formula & system & method & electronic DOS in a window of about ±0.2 eV centered on the Fermi energy [states/eV per atom] & mean Fermi speed [10⁵ m/s] & modulus of rigidity (Hill average) [GPa] & VRH Young's modulus [GPa] & elastic tensor component C$_{11}$ [GPa] & elastic tensor component C$_{12}$ [GPa] \\
\hline
L12 TiPt$_{3}$ & on the lattice of VPt3 & PBEsol & 0.419 & 2.655 & 136.1 & 354.7 & 428.1 & 236.8 \\